{"compound": "orthorhombic antipolar ZrO2 (space group No. 61, Pbca) containing erbium on 6.25% of its cation sites and charge-balancing oxygen vacancies on 1.56% of its O sites", "system": "-2% biaxial strain relative to the polar phase's (111) plane, lowest-energy orientation for this phase, one Zr30Er2O63 SQS cell", "method": "r2SCAN+rVV10", "remark": "not checked against measurements", "energy relative to the polar orthorhombic Pca2_1 film [meV per formula unit]": -11.0}
{"compound": "Pbcn-phase HfO2 with Nd substituting 6.25% of the cations, compensated by O vacancies at 1.56% of O sites", "system": "-2% biaxial strain relative to the polar phase's (001) plane, lowest-energy orientation for this phase, one Hf30Nd2O63 SQS cell", "method": "DFT (r2SCAN)", "remark": "not checked against measurements", "energy relative to the polar orthorhombic Pca2_1 film [meV per formula unit]": 9.0}